Formula  System  Method  Remark  Fermi level position with respect to the VBM for 10×10¹³ holes/cm² [meV]  Fermi level position with respect to the VBM for 3×10¹³ holes/cm² [meV]  Fermi level position with respect to the VBM for 1×10¹³ holes/cm² [meV]  E_F − E_CBM at an electron doping of 1×10¹³ cm⁻² [meV]  E_F − E_CBM at an electron doping of 3×10¹³ cm⁻² [meV]
SnS-type monolayer of GeS in its polar form  doped by two symmetric gates, carriers at 300 K, atoms held fixed  LDA  not checked against measurements; rough if the carriers fill a light pocket  -444  -160  -54  73  92
a CuInP2S6-type monolayer of CuInP2Se6 in its polar form  the polar form is taken with its dipole pointing up, doped by two symmetric gates, carriers at 300 K, atoms held fixed  PBEsol  not checked against measurements; rough if the carriers fill a light pocket  -153  -63  -8  146  369